Calculated properties

Crystal	Space group	System	Functional	Remark	Result
BiSrBaF₂(100) surface	I4mm, No. 107	8.2 Å film	HSE12s	doubtful	density of states within about 0.2 eV of the Fermi level 0.249 states/eV per atom
scheelite lutetium orthoniobate(001) surface	I4₁/a, No. 88	10.7 Å film	rev-vdW-DF2	-	electron affinity 3.88 eV